Calculated properties

Calculations on Sc4SbSe2S (P2/m) with r2SCAN yield a density of states at the Fermi level of 0.50 per eV per atom.